{"formula": "Ir", "sg": "Fm-3m", "case": "solute Mo on the (111) surface, unreconstructed, with the B step (close-packed, with a triangular microfacet), on the vicinal (332) surface with terraces 12.5 Å wide, one Mo per 8.1 Å of step, with Mo as an adatom on the terrace, in an fcc hollow", "xc": "DFT-PBEsol", "remark": "not checked against measurements; on a coarse k-mesh", "E − E(adatom at its most stable terrace site) [eV]": 0.21}